Simulation summary

CsRbAu2 [C2/c] (compare: mixture) was studied in DFT-PBEsol, where its PBEsol equilibrium volume equals 36.36 Å³/atom and its energy of formation ΔE_f (GGA-PBEsol) equals -0.171 eV/atom.

hexagonal KAuTe [P6_3/mmc] was studied in r²SCAN+rVV10, where its bulk modulus K equals 34 GPa.